{"compound": "Al6PAs5", "space_group": "Pm", "system": "Zn replacing Al (site 5 of 6), 1/12 substitution", "method": "DFT (LDA)", "energy of substitution [eV]": 1.4}
{"compound": "MgZnSe2", "space_group": "P3m1", "method": "GLLB-SC", "direction-averaged hole mass m_h (harmonic mean) [m_0]": 0.422}